Computed values

AsH [P21/m] was studied in rev-vdW-DF2 (remark: doubtful), where its ⟨dNN⟩ equals 1.538 Å and its lattice constant a equals 4.222 Å.